DFT results

Formula & Space group & System & Theory & Result \\
\hline
W2B & I4/mcm & Nb substituting for W, 1 in 16 & DFT (r2SCAN) & cell length a 5.572 angstrom; unit-cell edge length c 4.772 angstrom; mean dopant-site bond length (CN = 15) 2.781 angstrom; ΔV/V (per-atom volumes) 0.665 % \\
HgZn$_{2}$Te$_{3}$ & Pm, #6 & Sb at the Zn position (site 4 of 4), on 1 of 8 sublattice sites & PET-MAD-S 1.6 (machine-learned potential) & energy of substitution 2.05 eV \\
Ba$_{2}$Cu$_{4}$Zn$_{5}$ & C2/m, #12 & Pt at the Cu position (next to 2 Cu and 4 Zn), Pt doping level: 25% & DFT (r2SCAN) & cell length a 12.96 angstrom; b-axis length 5.611 angstrom; unit-cell edge length c 8.049 angstrom; mean dopant-site bond length (CN = 6) 2.562 angstrom; ΔV/V (per-atom volumes) 3.479 % \\
Sc2NiIn & P4/mmm & (110) surface, 11.2 Å film & hybrid DFT (HSE06) & work function Φ 3.75 eV \\